Sn3S4Se2 in C2/m / r²SCAN+rVV10 / computed Eg^dir: 1.376 eV
NiPt2Co in P2/m / HSE12 / density of electronic states g(E) within roughly 0.2 eV on either side of the Fermi level: 0.283 states/eV per atom / spin polarisation of the electronic states near the Fermi level: -9.41 % / Hill shear modulus: 103.3 GPa / Young's modulus (Voigt–Reuss–Hill average): 265.3 GPa / largest local magnetic moment (spin contribution): 2.294 Bohr magnetons / Hill-averaged Poisson ratio: 0.284
MoPt5 in P-62m / EAM (force field) / V/N: 15.4 Å3/atom
TlSrClBr2 in P2_1/m / HSE06 hybrid DFT / computed band-gap energy: 4.30 eV
Al2Ca2Se5 in P-3m1 / DFT-LDA / min. optical phonon freq. at Γ (imag. as negative): 34.92 1/cm
CsRbH4P2 in Pm / DFT-LDA / electron effective mass m*: 0.38 m₀
CrHf4 in I4/m, lattice fixed to that of Ta4Cr / DFT (PBEsol) / min. optical phonon freq. at Γ (imag. as negative): 59.12 1/cm
AgSrO2 in P4/mmm, -0.8% uniaxial strain parallel to [001] / DFT-LDA (remark: without LO-TO splitting) / highest Γ-point phonon frequency: 593 1/cm
MgS in P4_2/mnm / rSCAN / computed Eg^dir: 3.931 eV
ScO2 in P-1, +2% uniaxial strain parallel to [001] / WC / density of electronic states g(E) within roughly 0.2 eV on either side of the Fermi level: 0.315 states/eV per atom
Y2SiMoO8 in I-4 / DFT (PBEsol) / ε(0): 17.0
WVNbTi in F-43m, ε_biax = -0.75% in the (001) plane / DFT (PBEsol) / V/N: 15.4 Å3/atom